Calculated properties

diamond cubic Si (Fd-3m), Au on Si's site next to interstitial Mn, net spin 4 μB at charge 0 and 5 μB at charge -1 by DD-r2SCAN -> ΔQ (0/-1) 1.39 amu^½ Å, largest atom displacement on changing charge state, 0/-1 0.08 Å
4H-silicon carbide, Al<sub>Si</sub>–Vac<sub>Si</sub>, Si_h–Si_k site pair, M(q = -2) = 3 μ_B, M(q = -3) = 2 μ_B by HSE (remark: the spin is unsure; the pair isn't bound at some charges) -> ΔQ (-2/-3) 0.78 amu^½ Å, largest atom displacement on changing charge state, -2/-3 0.06 Å